Simulation summary

Within PET-OMat-S (machine-learned potential), GeSiO4 (I-4) (-0.75% biaxial strain in the (110) plane) is found to have a strain-induced change in total energy of 0.411 meV atom⁻¹ and an avg. in-plane stress (+ = tension) of -0.565 GPa.
Within PET-OMAD-S (machine-learned potential), orthorhombic Sr$_2$Cu$_3$O$_5$ (#71) (-3% biaxial strain in the (100) plane, other dimensions held) is found to have a strain-induced change in total energy of 28.05 meV atom⁻¹ and an avg. in-plane stress (+ = tension) of -13.38 GPa.
wurtzite aluminum nitride (#186) (+0.75% biaxial strain in the (0001) plane) was studied in PBE+D4, where its strain-induced change in total energy equals 1.642 meV atom⁻¹ and its avg. in-plane stress (+ = tension) equals 3.322 GPa.
Within SevenNet-l3i5 (machine-learned potential), CdZnSn2O6 (R3) (+1.5% biaxial strain in the (10-10) plane) is found to have a strain-induced change in total energy of 2.917 meV atom⁻¹ and an avg. in-plane stress (+ = tension) of 2.245 GPa.
rhombohedral Mg$_2$TiGeO$_6$ (#146) (+1% biaxial strain in the (0001) plane, other dimensions held) was studied in GGA-PBE, where its strain-induced change in total energy equals 2.507 meV atom⁻¹ and its avg. in-plane stress (+ = tension) equals 4.290 GPa.
orthorhombic Cs$_2$AgTaS$_4$ (#70) (+3% uniaxial strain along [001], other dimensions held) was studied in GGA-PBEsol, where its strain-induced change in total energy equals 1.524 meV atom⁻¹ and its axial stress under uniaxial loading (tensile positive) equals 0.609 GPa.
Within PET-OMAD-S (machine-learned potential), rhombohedral TaNbC$_2$ (#166) (+3.6% biaxial strain in the (0001) plane) is found to have a strain-induced change in total energy of 36.04 meV atom⁻¹ and an avg. in-plane stress (+ = tension) of 15.02 GPa.
triclinic Ti$_2$SiGeN$_4$O$_2$ (#1) (+0.5% biaxial strain in the (001) plane) was studied in GGA-PBEsol, where its strain-induced change in total energy equals 0.213 meV atom⁻¹ and its avg. in-plane stress (+ = tension) equals 0.734 GPa.